- CuPtMo<sub>2</sub>S<sub>6</sub> in C2: r2SCAN+rVV10 formation energy -0.65 eV per atom
- Ca<sub>2</sub>TiO<sub>4</sub> in Pbam, (111) slab: DFT (r2SCAN) ionization energy 4.79 eV